Computed values

1. rhombohedral Cd5PbSe6 [No. 146], Sb incorporated on the Se sublattice (site 2 of 4), 1 of 24 replaced: PET-OMat-S+D3(BJ) (machine-learned potential) energy of substitution 1.56 eV